Calculated properties

formula	symmetry	method	result
NbTa2W3	P4/mmm	DFT (r2SCAN)	crystallographic density Dx 16.58 g/cm^3; average nearest-neighbor distance 2.793 Å; cell parameter a 3.227 Å; lattice parameter c 9.680 Å; mean Nb-site bond distance (CN = 8) 2.793 Å
KCdGaTe3	P1	DFT (PBEsol)	crystallographic density Dx 4.470 g/cm^3; average nearest-neighbor distance 2.762 Å; cell parameter a 4.454 Å; lattice parameter b 7.210 Å; lattice parameter c 8.056 Å; mean K-site bond distance (CN = 4) 3.372 Å
Br2CdLa2O4Pb	Amm2	DFT (r2SCAN)	crystallographic density Dx 6.181 g/cm^3; average nearest-neighbor distance 2.508 Å; cell parameter a 5.854 Å; lattice parameter b 5.855 Å; lattice parameter c 12.88 Å; mean interatomic distance between lead and its 4 nearest neighbouring atoms 2.370 Å
AgInPt2	P4/mmm	DFT (r2SCAN)	crystallographic density Dx 15.26 g/cm^3; average nearest-neighbor distance 2.840 Å; cell parameter a 4.141 Å; lattice parameter c 3.889 Å; mean Ag-site bond distance (CN = 12) 2.870 Å
ordered Ba0.25Ca0.75Te	Cmmm	DFT (r2SCAN)	crystallographic density Dx 4.507 g/cm^3; average nearest-neighbor distance 3.226 Å; cell parameter a 9.296 Å; lattice parameter b 13.13 Å; lattice parameter c 4.637 Å; mean Te-site bond distance (CN = 6) 3.284 Å
LuP6Y3Zr2	Amm2	DFT (r2SCAN)	crystallographic density Dx 5.364 g/cm^3; average nearest-neighbor distance 2.708 Å; cell parameter a 5.513 Å; lattice parameter b 5.514 Å; lattice parameter c 16.50 Å; mean interatomic distance between yttrium and its 6 nearest neighbouring atoms 2.771 Å
HfAs2	P4/nmm	DFT (r2SCAN)	crystallographic density Dx 9.631 g/cm^3; average nearest-neighbor distance 2.746 Å; cell parameter a 3.741 Å; lattice parameter c 8.091 Å; average first-shell bond length around the As site 2.776 Å
Sc2TiCu3	Cmmm	DFT (r2SCAN)	crystallographic density Dx 5.654 g/cm^3; average nearest-neighbor distance 2.693 Å; cell parameter a 4.509 Å; lattice parameter b 13.52 Å; lattice parameter c 3.166 Å; average first-shell bond length around the Cu site 2.890 Å
HfWMo2Se8	C2	r2SCAN+rVV10	crystallographic density Dx 7.578 g/cm^3; average nearest-neighbor distance 2.548 Å; cell parameter a 6.838 Å; lattice parameter b 11.75 Å; lattice parameter c 6.693 Å; angle β between the conventional lattice vectors a and c 104.9 deg
CdPRb	P-6m2	hybrid DFT (HSE06)	crystallographic density Dx 4.136 g/cm^3; average nearest-neighbor distance 2.942 Å; cell parameter a 4.414 Å; lattice parameter c 5.447 Å; mean Rb-site bond distance (CN = 12) 3.730 Å
Al3BInP5	R3m	DFT (r2SCAN)	crystallographic density Dx 3.027 g/cm^3; average nearest-neighbor distance 2.276 Å; cell parameter a 3.812 Å; lattice parameter c 47.26 Å; average first-shell bond length around the P site 2.346 Å
Zn2CdSe3	I212121	hybrid DFT (HSE06)	crystallographic density Dx 5.936 g/cm^3; average nearest-neighbor distance 2.534 Å; cell parameter a 4.114 Å; lattice parameter b 6.962 Å; lattice parameter c 18.76 Å; mean interatomic distance between zinc and its 4 nearest neighbouring atoms 2.524 Å